{"compound": "monoclinic HfO2", "space_group": "P21/c", "system": "Ca on Hf's site next to Nb on Hf's site, charge -2, spin 1/2, about C1 symmetry, nucleus: O with 1 Hf at 1.98 Å, 1 Nb at 1.99 Å and 1 Ca at 2.33 Å, 1.99 Å from the atom with the most spin", "method": "PBEsol on HSE06 geometries", "Fermi contact hyperfine coupling a_iso of ¹⁷O [MHz]": 4.93, "¹⁷O dipolar hyperfine coupling T (A∥ = a_iso + 2T) [MHz]": -4.72, "Voronoi spin population of the atom [electrons]": 0.046}